| formula | space group | case | method | remark | defect formation energy [eV] |
|---|---|---|---|---|---|
| tetragonal Hf5Rh4Cu | P4/mmm | neutral antisite Cu on the Rh sublattice (CuRh) (next to 1 Cu, 8 Hf and 5 Rh), 40-atom supercell, elemental reference states | DFT (LDA) | doubtful: it includes the strain energy of another functional's geometry | 1.55 |
| orthorhombic Ba3ZrTi2O9 | Amm2 | neutral Zr interstitial (Zr_i), 30-atom supercell, elemental reference states | r2SCAN+rVV10 | - | 6.32 |
| tetragonal ordered W0.5Mo2.5Al | P-4m2 | neutral antisite Mo on the Al sublattice (MoAl), 32-atom supercell, elemental reference states | DFT-r2SCAN | - | 1.91 |
| tetragonal Hf2ZrTiO8 | P-42m | neutral Zr interstitial (Zr_i), 24-atom supercell, elemental reference states | DFT-HSE06 | doubtful: it includes the strain energy of another functional's geometry | 1.30 |
| monoclinic In5AlP4As2 | Pm | neutral antisite As on the P sublattice (AsP) (site 3 of 4), 24-atom supercell, elemental reference states | DFT-HSE06 | doubtful: it includes the strain energy of another functional's geometry | 0.01 |
| monoclinic Hf2VSnS8 | P2/m | neutral Hf vacancy defect (Va_Hf), 36-atom supercell, elemental reference states | rVV10 | - | 6.55 |
| tetragonal Ta4FeCo | I422 | neutral H interstitial defect (H_i), 24-atom supercell, elemental reference states | DFT-HSE06 | doubtful: it includes the strain energy of another functional's geometry | -0.37 |
| YMnCo4 | F-43m | neutral Y-on-Mn antisite, 24-atom cell, from the pure elements | DFT-r2SCAN | - | 0.17 |
| tetragonal TaNbRu5Co | P4/mmm | neutral Ru vacancy defect (VRu) (next to 4 Nb and 8 Ru), 32-atom supercell, elemental reference states | DFT-r2SCAN | - | 2.33 |
| trigonal ytterbium oxysulfide | P-3m1 | neutral O vacancy defect (VO), 30-atom supercell, elemental reference states | DFT-r2SCAN | doubtful | 2.19 |
| trigonal HfZr2C2N | P3m1 | neutral O interstitial defect (O_i), 24-atom supercell, elemental reference states | TM | doubtful: it includes the strain energy of another functional's geometry | -0.24 |
| rhombohedral TaBSe | R-3m | neutral Ta interstitial (Ta_i), 24-atom supercell, elemental reference states | optB88-vdW | doubtful: it includes the strain energy of another functional's geometry | 4.05 |
| monoclinic ordered Sn0.1875Ge0.4375Si0.375 | Cm | neutral antisite Ge on the Si sublattice (GeSi) (site 6 of 6), 48-atom supercell, elemental reference states | GAM | doubtful: it includes the strain energy of another functional's geometry | -0.04 |
| cubic Mn7Fe | Fm-3m | neutral Mn vacancy defect (VMn) (next to 2 Fe and 10 Mn), 32-atom host supercell, Fe-rich regime | DFT-PBEsol | doubtful: the cells may be in different spin or electronic states, so their differences needn't come from the stated change | 2.38 |
| rhombohedral RbLi2YCl6 | R-3 | neutral Y interstitial (Y_i), 40-atom supercell, elemental reference states | DFT-HSE06 | doubtful: it includes the strain energy of another functional's geometry | 2.47 |
| Sr2Rh4Sn3Bi | P-4m2 | neutral Sn vacancy (4-fold site), 30-atom cell, from the pure elements | DFT-r2SCAN | - | 1.69 |
| trigonal MgCd3Zn2Se6 | P3m1 | neutral antisite Zn on the Cd sublattice (ZnCd) (site 1 of 3), 48-atom supercell, elemental reference states | r2SCAN+D3(BJ)-ATM+SOC | doubtful: it includes the strain energy of another functional's geometry | -0.08 |
| orthorhombic W3RhB3 | Cmcm | neutral W vacancy defect (VW) (15-fold site), 42-atom supercell, elemental reference states | DFT-r2SCAN | - | 2.56 |
| Mg9In4 | I4/m | neutral In vacancy, 39-atom cell, Mg-rich | DFT-r2SCAN | doubtful | 0.86 |
| Ba2Au2Al6Si3 | I4mm | neutral Al vacancy (5-fold site), 26-atom cell, from the pure elements | PET-OMAD-S (machine-learned potential) | - | 0.96 |
| orthorhombic Ca3MgO4 | Pmmm | neutral Mg vacancy defect (VMg), 32-atom supercell, elemental reference states | LAK | doubtful: it includes the strain energy of another functional's geometry | 7.60 |
| Hf4TiCrC4 | C2/m | neutral N interstitial, 30-atom cell, from the pure elements | AM05 | doubtful: it includes the strain energy of another functional's geometry | -3.80 |
| orthorhombic Ta13Mo3 | Amm2 | neutral Mo vacancy defect (VMo) (next to 1 Mo and 7 Ta), 32-atom host supercell, Ta-rich regime | r2SCAN+SOC | doubtful: it includes the strain energy of another functional's geometry | 3.10 |
| triclinic Sn2Si5CGe6 | P1 | neutral antisite C on the Ge sublattice (CGe) (site 5 of 6), 28-atom supercell, elemental reference states | DFT (LDA) | doubtful: it includes the strain energy of another functional's geometry | 2.39 |